We ran DFT-r2SCAN on a neutral C interstitial in Sc3O (space group P63/mcm) (24-atom cell) and found that its density of states within about 0.4 eV of the Fermi level is 0.963 states/eV per atom.
We ran optB88-vdW on Ga substituting for Zn in Mg6ZnAl (space group C2/m) (1 in 4) and found that its density of states within about 0.4 eV of the Fermi level is 0.372 states/eV per atom.
We ran DFT-r2SCAN on a neutral Si vacancy (9-fold site) in MgScPt4Si2 (space group Amm2) (24-atom cell) and found that its density of states within about 0.4 eV of the Fermi level is 0.331 states/eV per atom.
We ran N12 on Hf5Ge4 (space group P63/mcm) and found that its density of states within about 0.4 eV of the Fermi level is 0.455 states/eV per atom.